Simulation summary

At the r²SCAN level, an O atom (bonded to 2 In and 1 Ga; 2.59 Å from the defect) at an O vacancy holding one H (charge -1; as H on metal; the missing O was bonded to 2 In and 2 Ga; nearest metals Ga at 1.9 Å, In at 2.1 Å, In at 2.2 Å, Ga at 2.3 Å and Ga at 3.6 Å) in a-In-Ga-O (cation ratio In:Ga = 1:1) (remark: such values missed their lab check; a learned potential made the glass; metals trap two of the electrons, and in HSE06 such forms are almost never as stable as charge +1) shows a quadrupole coupling C_Q of ¹⁷O of 5.47 MHz and a field-gradient asymmetry η of 0.21.
According to r²SCAN, O diffusion along the Σ5 (001) twist grain boundary in fcc Ir (remark: this method missed its lab check) has an activation energy including any defect formation (along [310]) of 1.70 eV, an activation energy including any defect formation (along [-130]) of 1.70 eV, an activation energy in the easiest direction minus the bulk's of -1.17 eV and an activation energy in the easiest direction minus the bulk's, plus the segregation energy of -2.56 eV.
According to r²SCAN, an O atom (bonded to 4 In; 2.98 Å from the defect) at an O vacancy (charge +2; the missing O was bonded to 1 In and 2 Ga; nearest metals Ga at 2.0 Å, In at 2.0 Å, Ga at 3.0 Å, Ga at 3.1 Å and Ga at 3.5 Å) in amorphous oxide with a metal composition of In:Ga:Zn = 2:3:1 (remark: such values missed their lab check; a learned potential made the glass; the sign means little, as η is near 1) has a quadrupole coupling C_Q of ¹⁷O of 2.85 MHz and a field-gradient asymmetry η of 0.99.
According to DLPNO-CCSD(T)/CBS//B3LYP-D4 plus ωB97M-V/SMD solvation with no outer waters and a literature proton hydration energy, [Pt(HSO4)(H2O)3]⁺(aq) = [Pt(SO4)(H2O)3](aq) + H⁺(aq) (ligand, in any protonation state: sulfate) (remark: the same calculation in ωB97M-V/SMD missed its lab check; the method's mean absolute error on like measurements is 4.4 log units) has a pKa at 25 °C of -6.6.
According to PBEsol, the band of the bend of OH bonded to Si (mixed with the Si-O stretch of OH bonded to Si; the lower in wavenumber of 2 such; one mode per cell) at the reacting site before the step O-HfCl3* + tBuOH → O-HfCl2(OtBu)* + HCl (earlier: HfCl4 binds at O-H and loses Cl as HCl) on α-cristobalite SiO2(101) with a single-silanol density of 4.9 nm⁻² (cell area 1.6 nm²) (remark: such values missed their lab check in r2SCAN+rVV10) has a harmonic wavenumber of 870 cm-1.
At the HSE06 level, an O vacancy with added 2 H near the interface of SiO2 on the polar faces of GaN (0.7 Å into the amorphous SiO2 from interface 1, the Ga face, (0001), of GaN against SiO2) (remark: one site in one model; one charge is only metastable; the passivant doesn't stay bonded at the defect; this method missed its lab check) shows a transition level above valence band of GaN (+3/+2) of -0.80 eV.
According to r2SCAN+rVV10 on rev-vdW-DF2 geometries, an ordered monolayer of the amine C8H19N (R-NH2 → RNH2*, R = octyl) on pristine Al(111) (3.63 molecules/nm², 1 per cell) (remark: not checked against measurements; a thicker slab binds a little more weakly) has a reaction energy per molecule (from the uncoated surface and the gas, negative if favourable) of -1.30 eV.
According to r²SCAN, Ta at the coincidence interface of Cu(111) with Ta-terminated trigonal Ta2N(0001) (one impurity atom per 0.72 nm², near-coincidence match of 13:9 surface cells, in-plane rotation 13.9°, misfit accommodated by straining Ta2N -1.2% and -1.2%) (remark: this method missed its lab check; an idealized interface, with no sites tried inside the Ta2N; the conductor would break within itself first) has a Rice-Wang change in the work of separation per solute atom (negative if embrittling) (solute on the Cu fracture surface) of 0.46 eV and a change in the work of separation per area (solute on the Cu fracture surface) of 0.10 J/m².
At the r2SCAN+rVV10 with PBEsol's Born charges and ε∞ level, (Zn, Sb) co-doped rutile TiO2 with 2 Zn and 4 Sb on Ti sites in 12 formula units (lowest arrangement found, stress-free, space group Cmmm, the ideal rutile cell's axes a ≤ b, single domain at 0 K and fixed strain) (remark: this method missed its lab check; undoped rutile TiO2 comes out much too soft) shows a mean static permittivity of 27.9, a static permittivity along a of 22.5, a static permittivity along b of 22.5 and a static permittivity along c of 38.7.
According to r²SCAN, a Zn atom (bonded to 4 O; 3.71 Å from the defect) at an O vacancy (charge 0; the missing O was bonded to 1 In and 2 Zn; nearest metals Zn at 1.7 Å, In at 1.8 Å, Zn at 2.4 Å, In at 3.5 Å and In at 3.5 Å) in a-In-Zn-O (cation ratio In:Zn = 2:1) (remark: not checked against measurements; a learned potential made the glass; includes a lasting rearrangement of the glass; with the core hole its sign may differ) has an initial-state Zn 1s binding-energy shift (relative to its element's mean in the defect-free film) of -0.31 eV and an initial-state Zn 1s binding-energy shift (relative to the same atom without the defect) of -0.01 eV.
At the rev-vdW-DF2//r2SCAN+rVV10 level, initially bare NbN(100) with 5.2 N per nm² removed and 3 F put in place of each (0.78 nm² surface cell) (remark: a rebuilt layer, which a real surface needn't reach; the slab may be too thin) shows a work function of 6.05 eV and a change in work function from the unmodified surface of 2.50 eV.
At the PBEsol level, diffusion of fluorine along the Σ3 (112)[1-10] symmetrical tilt grain boundary in face-centered cubic rhodium (remark: the same calculation in r2SCAN missed its lab check) shows an energy of the substitutional F above the most stable state of F there of 0.00 eV, an energy of the pair of substitutional F and a vacancy on Rh sites above the most stable state of F there of 1.02 eV and an energy of the interstitial F above the most stable state of F there of 0.41 eV.
According to HSE06, a Ni interstitial defect complexed with Zn on a lattice site (Ni_i–Zn_Si) in Si (global-minimum configuration found for each charge state) has a relaxation volume (charge -1, Fermi level at the valence band top) of 8.6 Å³, a relaxation volume (charge -1, Fermi level at the conduction band bottom) of 11.4 Å³, a slope of the formation energy with tensile biaxial strain in the (001) plane (charge -1, Fermi level at the valence band top, minimum over orientations) of -78 meV/%, a slope of the formation energy with tensile biaxial strain in the (001) plane (charge -1, Fermi level at the valence band top, maximum over orientations) of -43 meV/%, a slope of the formation energy with tensile strain under uniaxial stress along [110] (charge -1, Fermi level at the valence band top, minimum over orientations) of -53 meV/% and a slope of the formation energy with tensile strain under uniaxial stress along [110] (charge -1, Fermi level at the valence band top, maximum over orientations) of 13 meV/%.
At the r2SCAN ΔSCF level, a Ti atom (bonded to 5 N at 2.02 to 2.21 Å and 1 H at 2.10 Å; bonded to the added H; in the electrode's outer plane) at H on O's site (2.0 Å into the monoclinic HfO2(010) from the electrode's outer plane) in a stack of TiN(001)/monoclinic HfO2(010)/TiN(001) capacitor with excess oxygen (3.7 atoms/nm²) (remark: atoms' shifts narrowly missed their lab check; one small model of the interface) shows a core-level Ti 2p binding-energy shift (relative to the same atom without the defect) of -0.45 eV.
At the DD-r2SCAN level, Si substituting for Y complexed with Ca substituting for Y (Si_Y–Ca_Y) in cubic Y2O3 in Ia-3 (global-minimum configuration found for each charge state) (remark: the pair may not be bound; not checked against measurements) shows a relaxation volume (charge -2, Fermi level at the valence band top) of 3.4 Å³, a relaxation volume (charge -2, Fermi level at the conduction band bottom) of -5.9 Å³, a slope of the formation energy with tensile biaxial strain in the (001) plane (charge -2, Fermi level at the valence band top, minimum over orientations) of -56 meV/%, a slope of the formation energy with tensile biaxial strain in the (001) plane (charge -2, Fermi level at the valence band top, maximum over orientations) of -17 meV/%, a slope of the formation energy with tensile strain under uniaxial stress along [110] (charge -2, Fermi level at the valence band top, minimum over orientations) of -88 meV/% and a slope of the formation energy with tensile strain under uniaxial stress along [110] (charge -2, Fermi level at the valence band top, maximum over orientations) of 68 meV/%.
At the PW6B95-D3(BJ)//ωB97X-D3(BJ) level, the reaction of Ni(tmeda)Cl2 with Cl in the gas phase to form Ni(CH3N(CH2)CH2CH2N(CH3)CH3)Cl2 + HCl (tmeda: tetramethylethylenediamine) (remark: the same calculation in ωB97M-V missed its lab check on activation energies; spin-contaminated; part of the path wasn't followed, so the barrier may be higher; a lower saddle may exist) shows an activation enthalpy at 298 K (from separated reactants, doublet path) of 41.8 kJ/mol.